Calculated properties

formula	space group	case	theory	remark	specific surface energy [J/m²]	expt.
Cd$_{5}$S$_{2}$Se$_{2}$Te (100) surface	Imm2, orthorhombic	6.4 Å thick layer	DFT-r2SCAN	doubtful: it includes the strain energy of another functional's geometry	0.38	-
AlGaInAs$_{3}$ (100) surface	Imm2, orthorhombic	8.3 Å thick layer	PBE+D3	doubtful: it includes the strain energy of another functional's geometry	0.73	-
AlPS$_{4}$ (100) surface	I$\bar{4}$, tetragonal	8.3 Å thick layer	DFT-r2SCAN	doubtful: it includes the strain energy of another functional's geometry	0.40	-
Cd2SnO4	Pbam	(010) surface, 5.0 Å film	DFT-PBE	-	0.97	-
rock-salt ZrN	Fm-3m	(001) surface, 6.8 Å film	rev-vdW-DF2	doubtful: it includes the strain energy of another functional's geometry	1.71	-
CoFe$_{4}$ (100) surface	C2/m, monoclinic	6.9 Å thick layer	DFT-PBEsol	doubtful	3.57	-
β-PbLi (110) surface	-	12.4 Å thick layer	DFT-PBE	-	0.43	-
ordered InP$_{0.8}$As$_{0.2}$ (100) surface	Imm2, orthorhombic	8.5 Å thick layer	DFT-PBE	-	0.56	-
NbAs (100) surface	I4$_{1}$md, tetragonal	8.6 Å thick layer	rSCAN	doubtful: it includes the strain energy of another functional's geometry	2.44	-
TiHf$_{2}$N$_{3}$ (10$\bar{1}$0) surface	P$\bar{3}$m1, trigonal	10.9 Å thick layer	PET-OMAD-S (machine-learned potential)	-	2.87	-
zinc-blende GaAs (110) surface	F$\bar{4}$3m, cubic	10.2 Å thick layer	DFT (LDA)	doubtful: it includes the strain energy of another functional's geometry	0.79	surface energy 0.86 J/m² (zinc-blende, (110) face)
Ga$_{3}$PAs$_{2}$ (010) surface	Imm2, orthorhombic	17.8 Å thick layer	MACE-MPA-0 (machine-learned potential)	-	0.58	-
BaRhAgAs2	I-4m2	(100) surface, 8.9 Å film	DFT-PBE	-	0.42	-
SrCu2N2	P2/m	(110) surface, 12.5 Å film	DFT-PBE	-	-0.05	-
AlBN2	R3m	(11-20) surface, 4.3 Å film	DFT (LDA)	doubtful: it includes the strain energy of another functional's geometry	2.27	-
Cd2SeTe	Pmn21	(100) surface, 8.9 Å film	PET-OMat-S (machine-learned potential)	-	0.17	-
PdNiGe2	P21/m	(010) surface, 5.3 Å film	DFT-PBE	-	1.16	-
rock-salt GdN (110) surface	-	5.2 Å thick layer	DFT-PBEsol	-	2.35	-
tetragonal Al$_{3}$Zr (100) surface	-	8.0 Å thick layer	EAM (force field)	-	1.02	-
Y$_{2}$La (11$\bar{2}$0) surface	P$\bar{6}$m2, hexagonal	5.4 Å thick layer	PET-OMat-S (machine-learned potential)	-	0.84	-
Zn$_{3}$MgS$_{3}$Se (010) surface	Cm, monoclinic	9.7 Å thick layer	PBE+D3	doubtful: it includes the strain energy of another functional's geometry	0.66	-
Ta$_{2}$BP (11$\bar{2}$0) surface	R$\bar{3}$m, rhombohedral	5.0 Å thick layer	DFT-PBEsol	-	2.73	-
GaLaBaO$_{4}$ (100) surface	I4mm, tetragonal	6.0 Å thick layer	DFT-PBE	-	0.91	-
t-HfO$_{2}$ (100) surface	-	8.9 Å thick layer	DFT-PBEsol	-	1.64	-
Ti3CuAl2	P2/m	(001) surface, 6.8 Å film	DFT-PBE	-	1.79	-
ZnCuS$_{4}$ (001) surface	P2$_{1}$/c, monoclinic	11.9 Å thick layer	PET-OMat-S (machine-learned potential)	-	0.16	-
Re$_{2}$C (10$\bar{1}$0) surface	P6$_{3}$/mmc, hexagonal	7.4 Å thick layer	PBEsol+SOC	doubtful: it includes the strain energy of another functional's geometry	3.87	-
FeNi$_{3}$ (100) surface	Pmmn, orthorhombic	8.1 Å thick layer	DFT-PBE	-	1.98	-
NiFeB (010) surface	Ima2, orthorhombic	7.5 Å thick layer	DFT-PBEsol	-	3.22	-
CdGa4As4S	R3m	(11-20) surface, 8.0 Å film	PET-OMat-S (machine-learned potential)	-	0.49	-
zinc-blende AlP	F-43m	(110) surface, 5.8 Å film	PET-MAD-S 1.6 (machine-learned potential)	-	1.05	-
MnP-type NiSi (100) surface	Pnma, orthorhombic	7.7 Å thick layer	DFT-PBEsol	-	2.44	-